DFT results

PBEsol gives Fe1 Pd1 Zr2 in P4/mmm, no. 123 a magnetic moment of 0.18 Bohr magnetons per atom.

HSE06 gives Ru1 Ti2 in P-3m1, no. 164 a magnetic moment of 0.49 Bohr magnetons per atom.

r²SCAN gives Co3 V2 in I4/mmm, no. 139 (P = 4 GPa) a magnetic moment of 0.42 Bohr magnetons per atom.

optB88-vdW gives Co1 Si1 Y1 in P4/nmm, no. 129 a magnetic moment of 0.07 Bohr magnetons per atom.

AM05+SOC predicts that NbNi in P4/mmm (on the lattice of NbPt) has a magnetic moment of 0.00 Bohr magnetons per atom.

BEEF-vdW gives FeAlH6 in R-3 a magnetic moment of 0.13 Bohr magnetons per atom.

v2-sregTM predicts that Cr1 Fe1 Ti2 in Fm-3m, no. 225 has a magnetic moment of 0.41 Bohr magnetons per atom.

SOGGA11 predicts that Gd6TeO12 in R-3 has a magnetic moment of 2.21 Bohr magnetons per atom.

HSE06 predicts that Bi1 Fe2 O8 Sb1 in Immm, no. 71 (remark: not the ground state) has a magnetic moment of 0.83 Bohr magnetons per atom.

r²SCAN+rVV10 gives Cu1 Ni7 in Fm-3m, no. 225 (at the lattice parameters of Pd7Cu) a magnetic moment of 0.68 Bohr magnetons per atom.

PBEsol predicts that Fe3 Ga1 Si2 in P6/mmm, no. 191 (ε_biax = +0.8% in the (0001) plane) has a magnetic moment of 0.00 Bohr magnetons per atom.

HSE06 predicts that Ge2RuNbO6 in R3 has a magnetic moment of 0.10 Bohr magnetons per atom.

rev-vdW-DF2 predicts that Co2 Hf1 V1 in P4/mmm, no. 123 has a magnetic moment of 0.75 Bohr magnetons per atom.

r²SCAN gives cubic Mn3Ga in Fm-3m, no. 225 a magnetic moment of 0.95 Bohr magnetons per atom. Experimentally, Mn3Ga (cubic D0_3, Fm-3m) has a saturation moment per atom of 0.133 μB (film, 300 K, on V-buffered MgO, possible atomic disorder).

PBEsol gives Mn3ZnS2Te2 in R3m (remark: not the ground state) a magnetic moment of 1.81 Bohr magnetons per atom.

SOGGA predicts that YGdAl4 in F-43m has a magnetic moment of 1.26 Bohr magnetons per atom.

PBEsol predicts that Cr1 Nb1 O6 Sr2 in C2/m, no. 12 (+3% strain along [010], no Poisson relaxation) (remark: not the ground state) has a magnetic moment of 0.30 Bohr magnetons per atom.

AM05 predicts that rhombohedral LaFeO3 has a magnetic moment of 0.74 Bohr magnetons per atom. Experiment gives LaFeO3 (orthorhombic perovskite, Pnma) a saturation moment per atom of 0.0088 μB (single crystal, in a saturating field, weak ferromagnetic moment of canted antiferromagnet, bulk).

HISS gives Ga2 Ni1 Rh3 in P-3m1, no. 164 ([0001], [11-20] shear strain component = +0.75%) a magnetic moment of 0.33 Bohr magnetons per atom.

HISS gives Co2 Mg2 Y1 in I4/mmm, no. 139 (remark: doubtful: it relaxed to a cell whose proportions differ from the given one's by over 8%) a magnetic moment of 0.64 Bohr magnetons per atom.

PBEsol predicts that CdHgMn2Te4 in P3m1 (on the lattice of CdHgZn2Te4) has a magnetic moment of 1.23 Bohr magnetons per atom.

PBEsol+SOC predicts that Al3 Cu1 Ti2 in R-3m, no. 166 (ε_biax = +0.75% in the (11-20) plane) has a magnetic moment of 0.09 Bohr magnetons per atom.

r²SCAN+rVV10 gives As2 Co2 Zr1 in I4/mmm, no. 139 a magnetic moment of 0.29 Bohr magnetons per atom.

HSE06 gives Ag1 As2 Co1 Pd2 in P-4m2, no. 115 a magnetic moment of 0.37 Bohr magnetons per atom.